Calculated properties

orthorhombic KVO2(SO4) [P212121] by r²SCAN+U → bulk elastic modulus 30 GPa